| formula | symmetry | system | theory | remark | result |
|---|---|---|---|---|---|
| gallium zinc oxide (amorphous, 1 Ga per 1 Zn) | - | Zn atom (bonded to 4 O and 1 H; to 5 O without the defect; 1.78 Å from the defect) at an O vacancy holding one H (charge +1; as H on metal; the missing O was bonded to 1 Ga and 3 Zn; nearest metals Zn at 1.7 Å, Zn at 2.0 Å, Ga at 2.1 Å, Zn at 2.9 Å and Ga at 3.4 Å) | r2SCAN meta-GGA | such values missed their lab check; a learned potential made the glass | ⁶⁷Zn quadrupole coupling C_Q (eQV_zz/h) -16.8 MHz; η_Q 0.52 |
| Si0.5Ge0.5(100)-(2×1), with one H on each dimer atom, after adsorbing 2.4 HCl per nm² | - | removal of one surface atom as SiCl3(g), 1.23 nm² cell | HSE06//r2SCAN+rVV10 | not checked against measurements; a rebuilt layer, which a real surface needn't reach; an upper bound; one random arrangement of the alloy | energy of removal at the most favourable site found, using surface ligands where any are needed 2.66 eV |
| NH₂/NH-terminated β-Si₃N₄(0001) (6.0 NH₂ nm⁻², 6.0 NH nm⁻²) | - | band of the symmetric N-H stretch of weakly hydrogen-bonded NH2 bonded to Si (6 modes per cell) at the reacting site before the step N-H* + HfBr4 → N-HfBr3* + HBr, 1.5 nm² surface cell | DFT (PBEsol) | not checked against measurements; rough, from few k-points | in-plane IR intensity per cell (x + y) 1400 km/mol |
| Ru | Fm3̄m | hydrostatic tensile loading | r2SCAN meta-GGA | not checked against measurements; run without spin, though a magnetic state lies lower at the highest stress; in r2SCAN an instability sets in before the peak | ideal strength under isotropic triaxial tension (first maximum of the Cauchy stress) 48.8 GPa; mean linear strain ε_eng at σ_peak 14 %; ratio of theoretical strength to triaxial modulus 3B 0.049 |
| lanthanum and vanadium co-doped ZrO₂, antipolar orthorhombic phase (Pbca), at 3.12% and 3.12% of cation sites, respectively | - | zero stress, one Zr₃₀LaVO₆₄ special quasirandom structure (SQS) | DFT (PBEsol) | not checked against measurements | shortest cell edge in the pseudocubic setting 5.033 angstrom; second-longest pseudocubic lattice parameter 5.084 angstrom; pseudocubic long-axis length 5.253 angstrom |
| free film of α-PbO2-type (Pbcn) TiO2 | - | Δμ(H2O) of -1.5 eV w.r.t. an isolated water molecule at 0 K, bulk and surface contributions only | r2SCAN on r2SCAN+rVV10 geometries | the same calculation in r2SCAN+rVV10 missed its lab check; probably wrong, as the bulk phases come out in the wrong order | thickness above which it is more stable than the rutile (P42/mnm) phase (at that phase's density) 11 nm |
| TaB2 | P6/mmm | In migration by the vacancy mechanism, on Ta's site, paired with a vacancy of Ta | r2SCAN meta-GGA | this method missed its lab check; the ideal crystal is unstable in this method | activation energy for diffusion with a frozen-in vacancy concentration 5.56 eV |
| zinc-blende ZnSe | F-43m | Cu on Zn's site, in its lowest form at each charge | HSE06 hybrid DFT | not checked against measurements | charge-state -1 relaxation volume, Fermi level pinned to the valence band edge -4.5 Å3; relaxation volume in charge state -1 with the Fermi level at the conduction band minimum -16.0 Å3; rate of change of the formation energy with equibiaxial tensile strain in (001), charge -1, Fermi level at the top of the valence band 15 meV/%; strain coefficient of the formation energy for uniaxial stress along [110], tension positive, charge state q = -1, E_F = VBM 7 meV/% |
| Mo₃Si | Pm3̄n | germanium hopping between interstitial positions | optB86b-vdW on r2SCAN geometries | not checked against measurements; a lower path may be missing | E_m (3D) 1.12 eV; highest saddle-point energy along the Ge diffusion path relative to bulk Ge 7.28 eV |
| amorphous Al3O3N | - | reaction Al-O + NH3 → Al-NH2 + H-O of one molecule with one Al-O bond, at one 1.77 Å bond picked as typical, with the attacked Al bonded to 3 O and 1 N, and the leaving O to 3 Al at angles of 112° and 114° to the bond, at the transition state | r2SCAN+rVV10 | a learned potential made the glass; other bonds change too; the attacked bond doesn't fully break; a higher saddle may lie on the way | net charge on the attacked Al by Bader partitioning 2.48 e; net Bader charge on the departing O -1.49 e; Bader charge on the N atom of the molecule -1.69 e; net atomic charge of the transferred H from Bader analysis 0.56 e |
| reaction Ti(N(CH3)2)3(Cp)* → Ti(N(CH3)2)3* + (Cp)* on Si-terminated C54-TiSi2(111) precovered with 13.2 H per nm² | - | supercell area of 1.82 nm² | harmonic transition-state theory on rev-vdW-DF2 | this method missed its lab check on clean surfaces' barriers; the surface itself rearranges; counts from the reactant's rearranged layer; the top may be too high, as its layer is in a higher form than the reactant's; the search may have missed a lower arrangement of the layer; may include a further rebuilding of the surface; may be too fast, as any rise to the separated fragments isn't counted | log10 of the reactive sticking coefficient at 300 °C, neglecting site blocking by the layer -12.8 |
| m-ZrO₂ | - | Sr_Zr–Cl_O center, charge -2, spin 1/2, on the O site with 3 Zr at a mean 2.09 Å, about C1 symmetry, nucleus: Zr with 7 O at 2.05 to 2.27 Å, 5.57 Å from the atom with the most spin | DD-PBE0 on HSE06 geometries | hardly checked against measurements for such a metal; much of the isotropic part may be the PAW potential's error; the isotropic part is numerically unsure by about 3 MHz; the orbital term is left out, and may be large; the isotropic part lacks core polarization | a_iso(⁹¹Zr) -5.64 MHz |
| bare GaAs(110) surface | - | surface Ga atom (bonded to 3 As, and to O of the adsorbate; 0.3 Å below the adsorbate-free surface's top heavy atom) beside intact adsorbed AlMe2(OiPr), surface coverage 0.74 nm⁻² | HSE06 ΔSCF on r2SCAN+rVV10 geometries | its lab check passed, but had no case like this; its calibration, in a metal, may not carry over | E_B(Ga 2p3/2) (adsorbate-free surface E_vac = 0, calibrated to one experimental line) 1121.88 eV |
| indium gallium oxide (amorphous, 1 In per 2 Ga) | - | Ga atom (bonded to 6 O; 3.77 Å from the defect) at an O vacancy holding one H (charge +1; as H on metal; the missing O was bonded to 1 In and 2 Ga; nearest metals Ga at 1.8 Å, Ga at 1.9 Å, In at 2.1 Å, Ga at 3.0 Å and Ga at 3.3 Å) | r2SCAN meta-GGA | such values missed their lab check; a learned potential made the glass | ⁷¹Ga quadrupole coupling constant (C_Q) 5.7 MHz; η_Q 0.80 |
| hafnon (HfSiO₄) | - | Ti_Hf–La_Hf center, lowest-energy configuration for each charge state | DD-r2SCAN | not checked against measurements | V_rel (q = 0) 11.6 Å3 |
| diffusion of the pair of substitutional Cu and a vacancy on Si sites along the (211) twin boundary in C11b WSi2 | - | - | RPBE | not checked against measurements | defect segregation energy, E_seg, from the WSi₂ bulk to the boundary (negative for attraction) -1.11 eV |
| NiAl thermal ALD recipe (dose 1: Ni(Me-amd)2, dose 2: AlI₃, dose 3: H₂, substrate: Al/Ni-terminated NiAl(110)) | - | doses: 10 Pa for 2 s then 100 Pa for 10 s then 100 Pa for 10 s, with 5 s purges, Me-amd: N,N'-dimethylacetamidinate | a mean-field microkinetic model on rev-vdW-DF2 (worse than guessing on published processes) | this model missed its lab check; growth from the precursor alone may be false; the precursor already loosens a ligand as it lands; the model has no sink for the precursor's carbon, so any that stays limits growth; by-products leave only because the model's crowding weakens their binding; unlimited, CVD-like growth from an endless supply of gas, off the film's composition, with solid C favoured; not yet steady | net Al loading per cycle at T = 200 °C 0.049 atoms/nm²; net Ni loading per cycle at T = 200 °C 260 atoms/nm² |
| Si(111), with one OH on each top Si atom | - | reaction O-H* + SiH3(NiPr2) → O-SiH3* + HNiPr2 (first ligand exchange), cell area 1.15 nm² | HSE06-D3(BJ)//r2SCAN+rVV10 | not checked against measurements | reactant adsorption energy (negative if bound) -0.57 eV; energy of reaction ΔE_r (reactants and products both separated) -0.78 eV; reaction energy from isolated reactants to adsorbed products (before desorption) -1.13 eV; energy of desorption of the volatile reaction product 0.35 eV |
| polar monolayer CuBiP₂S₆ carrying a H-MoTe₂ monolayer on top | - | √3×√3 on 1×1 cells, rotated by 30°, the polar layer strained to fit, as the polar layer's dipole switches from away from H-MoTe2 to toward it | r2SCAN+rVV10 | not checked against measurements | ΔE/A -1.41 meV/Å^2; change in electrostatic potential difference (top vacuum minus bottom vacuum) 0.618 V; change in the valence band offset (H-MoTe2's edge minus the polar layer's) -0.305 eV; change in the mean electrostatic potential at H-MoTe2's atoms relative to the polar layer's 0.346 V |
| Si(CH₃)₂(N(C(CH₃)(NCH₃))(CH₃))* → Me-amd* + Si(CH₃)₂* on Co(0001) | - | Me-amd: N,N'-dimethylacetamidinate | optB88-vdW//rev-vdW-DF2 | not checked against measurements | reaction energy for separately adsorbed reactants and products 0.09 eV |
| α-cristobalite SiO2(101) with 4.9 single silanols per nm² | - | reaction O-Fe(iPr-amd)* + H2O + H2O → O-Fe(OH)* + HiPr-amd + H2O (co-reactant's ligand exchange; following O-H* + Fe(iPr-amd)2 → O-Fe(iPr-amd)* + HiPr-amd; the grafted Fe is bonded to one O and one OH of the surface; iPr-amd = N,N'-diisopropylacetamidinato), 1.63 nm² cell | r2SCAN+rVV10 | not checked against measurements | ΔE_coads, both molecules before reaction, negative means bound -1.43 eV; E_rxn (separated products vs. separated reactants) 0.67 eV; reaction energy from separated reactants to separated products, best site found 0.37 eV; reaction energy from separated reactants to adsorbed products, before desorption -1.48 eV; ΔE_des for release of both gas-phase products 2.14 eV |
| W deposition reaction WCl₅(g) + 5/3 (CH₃)₂NNH₂(g) → W(s) + 5/3 CH₃NCH₂(g) + 5/6 N₂(g) + 5 HCl(g) | - | - | ωB97M-V with measured sublimation enthalpies | this method missed its lab check | reaction enthalpy ΔH at T = 298 K -0.02 eV |
| W2C | P-31m | Cl trapped at a vacancy of W, Cl next to 3 W and 5 C, host C displaced off the lattice sites | r2SCAN meta-GGA | - | shortest Cl-W interatomic distance 2.35 angstrom; shortest Cl-C interatomic distance 2.73 angstrom; Cl offset from the closest perfect-lattice W position (a vacancy) 1.00 angstrom; shortest Cl–V_C distance 1.9 angstrom |
| HfZrO₄ | Cmmm | Be_Zr | DD-RSH-CAM | - | transition level ε(3+/2+) measured from the VBM 1.64 eV; transition level ε(3+/2+) measured down from the CBM 4.88 eV; transition level ε(2+/2-) measured from the VBM 2.01 eV; transition level ε(2+/2-) measured down from the CBM 4.51 eV |